crystal & system & theory & remark & Zn 1s BE shift (initial state only) vs. mean Zn BE of the defect-free film [eV] & initial-state ΔBE(Zn 1s) vs. the same atom without the defect [eV] \\
\hline
amorphous InGaZnO4 quenched at 3 K/ps & Zn atom (bonded to 4 O; 3.60 Å from the defect) at interstitial H (charge -1; as a hydroxyl; nearest metals Ga at 2.4 Å, Zn at 2.5 Å, Ga at 2.5 Å, Zn at 2.7 Å and Zn at 2.8 Å) & DFT-r2SCAN & not checked against measurements; a learned potential made the glass; it may ionize in a larger cell; metals trap two of the electrons, and in HSE06 such forms are almost never as stable as charge +1; includes a lasting rearrangement of the glass; without the cell's charged background, about 0.2 eV higher per unit of positive charge; with the core hole its sign may differ & -0.26 & -0.03 \\